Calculated properties

At the PBE level, rhombohedral Ta5W2C7 (R-3m) (under an applied pressure of 10 GPa) shows a density of states within about 0.4 eV of the Fermi level of 0.356 states/eV per atom.

At the r2SCAN level, monoclinic HfZr5N6 (C2/m) ((010)-plane biaxial strain: +0.75%) shows a density of states within about 0.4 eV of the Fermi level of 0.308 states/eV per atom, an energy relative to the unstrained cell of 1.994 meV/atom and a mean in-plane stress, positive in tension of 3.769 GPa.

At the PBE level, trigonal In5AlN2Sb4 (P3m1) shows a density of states within about 0.4 eV of the Fermi level of 0.196 states/eV per atom.

At the PBE level, Ruddlesden–Popper bilayer strontium ruthenate (I4/mmm) shows a density of states within about 0.4 eV of the Fermi level of 0.388 states/eV per atom and a spin polarisation near the Fermi level of -28.69 %.

According to PBEsol, trigonal NbSi3C2Ge2 (P3m1) (under an applied pressure of 4 GPa) has a density of states within about 0.4 eV of the Fermi level of 0.370 states/eV per atom.

According to LDA, hexagonal InB2P3 (P-6m2) has a density of states within about 0.4 eV of the Fermi level of 0.296 states/eV per atom.

At the r2SCAN level, monoclinic Ti3Nb2Cr3N8 (Pm) shows a density of states within about 0.4 eV of the Fermi level of 0.323 states/eV per atom, a spin polarisation near the Fermi level of -16.15 % and a largest spin moment on one atom of 2.169 μB.

According to PBEsol, rhombohedral NdMo6Te8 (R-3) (fixed NdMo6Se8 cell) has a density of states within about 0.4 eV of the Fermi level of 0.565 states/eV per atom, a spin polarisation near the Fermi level of 52.97 % and a largest spin moment on one atom of 2.991 μB.

According to PBEsol, monoclinic MnNiO2 (P2/m) has a density of states within about 0.4 eV of the Fermi level of 0.769 states/eV per atom and a largest spin moment on one atom of 4.098 μB.

Measurements on unstrained NiMnSb (half-Heusler, F-43m) find an ordered moment of 3.85 μB (for Mn, spin moment only, XMCD sum rules). According to vdW-DF-cx, tetragonal NiMnSb (I-4m2) (fixed CuMnSb cell) has a density of states within about 0.4 eV of the Fermi level of 0.581 states/eV per atom and a largest spin moment on one atom of 3.788 μB.

According to PBE, orthorhombic TiNiSi (Pnma) (-1.5% biaxial strain in the (100) plane) has a density of states within about 0.4 eV of the Fermi level of 0.537 states/eV per atom, an energy relative to the unstrained cell of 6.690 meV/atom and a mean in-plane stress, positive in tension of -5.309 GPa.

According to vdW-DF-cx, monoclinic Ta4Se5S3 (Cm) has a density of states within about 0.4 eV of the Fermi level of 0.603 states/eV per atom.